DFT results

Task: estimate the PBEsol result for Ag5Al(010) (Cmmm) (film 12.1 angstroms in thickness).
Answer: E_surf 1.1 J/m^2

Task: estimate the PBEsol result for the point defect v_{Pt}⁰ (site 5 of 5) in RuPt14Pd (P4/mmm) (supercell size: 32 atoms, reference: pure elements).
Answer: defect formation enthalpy ΔH_f 1.2 eV

Task: estimate the PET-OMat-S (machine-learned potential) result for the point defect S_{Se}⁰ in KBiSSe (R3m) (supercell size: 28 atoms, reference: pure elements).
Answer: defect formation enthalpy ΔH_f 0.0 eV

Q: What does PBEsol give for Ca2CuFeO3Se(100) (P4/nmm) (film 9.5 angstroms in thickness)?
A: The magnetic moment is 0.5 μB per atom.

Q: What does optB88-vdW give for the point defect v_{Se}⁰ (site 2 of 3) in TiSn3S5Se3 (P1) (periodic cell with 24 atoms)?
A: The density of states within about 0.4 eV of the Fermi energy is 0.216 states/eV per atom.

Task: estimate the HSE06 result for the point defect Fe_{Zn} (site 1 of 3) in α-Zn3BPO7 (1 out of 12) (remark: doubtful: two programs disagree under PBEsol).
Answer: computed maximum gap around the Fermi energy 3.251 eV

Task: estimate the r2SCAN result for RhAl5 (I4/mcm).
Answer: lattice parameter a 6.391 Å and c-axis lattice parameter 9.661 Å

Q: What does PBEsol give for UCuGa (P6_3/mmc)?
A: The magnetic moment is 0.8 μB per atom.

Task: estimate the PBEsol result for Mo5Ag (P2/m).
Answer: E_form 0.2 eV per atom

Q: What does AM05 give for the point defect Ba_{Sr} in ordered Sr0.25Ca0.75O (Pm-3m) (1 out of 8)?
A: The computed maximum gap around the Fermi energy is 2.871 eV and the computed gap between the highest occupied and lowest unoccupied levels is 2.871 eV.

Q: What does HSEsol give for the (110) surface of Pd3Cu2 (P4/mmm) (7.7 Å film)?
A: The work function φ is 5.1 eV.

Task: estimate the r2SCAN result for the point defect Ag_{Mg} (next to 3 Mg, 3 Pd and 1 Zn) in Mg6Pd2Zn (P-3m1) (1 out of 24).
Answer: density of states within about 0.4 eV of the Fermi energy 0.280 states/eV per atom

Q: What does MS0 give for the (110) surface of HfAs (Cmcm) (10.0 Å film)?
A: The work function φ is 4.4 eV.

Task: estimate the r2SCAN result for a thin (100)-oriented layer of BaAgCuSb2 (~7 Å thick, indexed on the ordered crystal's axes, outermost Cu replaced by Li).
Answer: density of states within about 0.2 eV of the Fermi energy 0.389 states/eV per atom

Q: What does SevenNet-l3i5+D3(BJ) (machine-learned potential) give for a neutral F interstitial in KNbO3 (Amm2) (30-atom cell, from the pure elements)?
A: The defect formation enthalpy ΔH_f is 0.5 eV.

Q: What does r2SCAN give for the (100) surface of MgZn4Se5 (I-4) (18.0 Å film)?
A: The electron affinity (EA) is 4.4 eV.

Task: estimate the HSE06 result for blue gold (AuIn2).
Answer: density of states within about 0.4 eV of the Fermi energy 0.280 states/eV per atom

Task: estimate the HSE06 result for the point defect v_{Pb}⁰ (next to 2 Se and 4 Te) in Pb7S2Se2Te3 (P-1) (supercell size: 28 atoms, reference: pure elements) (remark: doubtful: it includes the strain energy of another functional's geometry).
Answer: defect formation enthalpy ΔH_f 2.5 eV

Q: What does rVV10 give for Ta4SiSe8(001) (F-43m) (film 15.5 angstroms in thickness)?
A: The work function φ is 4.3 eV.

Task: estimate the LDA result for the point defect Se_{O} in kusachiite (copper bismuthate) (1 out of 16) (remark: not the ground state).
Answer: total magnetic moment per cell 0.000 μB and largest on-site spin moment 0.000 μB

Task: estimate the PBEsol result for the point defect v_{Sn}⁰ (site 1 of 2) in CuGaSn3O8 (Cm) (periodic cell with 26 atoms).
Answer: density of states within about 0.4 eV of the Fermi energy 0.328 states/eV per atom

Q: What does HSEsol give for La2Lu2Co2Sn5 (Cm)?
A: The atomic volume is 23 A^3/atom.

Q: What does r²SCAN+SOC give for Sc4Rh2CoZn (R-3m)?
A: The density of states within about 0.4 eV of the Fermi energy is 0.509 states/eV per atom.

Q: What does BEEF-vdW give for TaTiVSnS8 (P2/m)?
A: The magnetic moment is 0.2 μB per atom.